Computed values

When a 2D sheet of SnSe is calculated with HSE06@PBE, the electron affinity χ is 3.21 eV. We ran PBEsol on MgBeZn2Se4 [Aem2] and found that its hole conductivity effective mass (directional harmonic mean) is 0.350 m₀ and its E − E(I-42m ordering) is 8.169 meV per atom. We ran r2SCAN on TaMoRuCo4Rh [Amm2] (uniaxial strain ε = -3% along [100]) and found that its average volume per atom is 12.2 A^3/atom. We ran PBEsol on Pb3ZrTi2O9 [Cm] and found that its ΔE_f is -2.46 eV atom⁻¹. When Ba2CoB2O6 [R-3m] (+3.6% biaxial strain in (0001), no Poisson relaxation) is calculated with r2SCAN, the mean nearest-neighbor separation is 1.733 angstrom, the min. B–1NN distance is 1.401 angstrom and the longest center-to-vertex distance in the B coordination polyhedron is 1.401 angstrom. When Zr8Cr [I4/mmm] is calculated with vdW-DF-C09, the density of states within about 0.2 eV of the Fermi energy is 1.534 states/eV per atom. We ran HSE06 on BeHgZn2S3Se [Cm] and found that its average volume per atom is 20.6 A^3/atom. When Sb6SeS5 [P1] (pressure: 2 GPa) is calculated with r2SCAN+D3(BJ), the longest center-to-vertex distance in the Se coordination polyhedron is 3.000 angstrom and the volume strain ε_V is -6.616 %. We ran rVV10 on FeTeBr [R3m] (remark: not the ground state) and found that its highest spin moment of any atom is 1.159 μ_B. We ran MS0 on MgYRh2Si2 [P-3m1] and found that its density of states within about 0.2 eV of the Fermi energy is 0.394 states/eV per atom. When MgRuIrSn [F-43m] is calculated with r2SCAN, the density of states within about 0.2 eV of the Fermi energy is 0.312 states/eV per atom, the mean Fermi velocity ⟨v_F⟩ is 8.103 10⁵ m/s, the VRH shear modulus G is 105.2 GPa, the isotropic Young's modulus in the Voigt–Reuss–Hill (VRH) scheme is 266.2 GPa, the elastic stiffness coefficient c11 is 310.5 GPa and the elastic stiffness coefficient c12 is 128.5 GPa. We ran rev-vdW-DF2 on WMoAs2Br2 [P3m1] (under biaxial strain of -2% in the (0001) plane) and found that its electron effective mass m* is 0.40 m₀.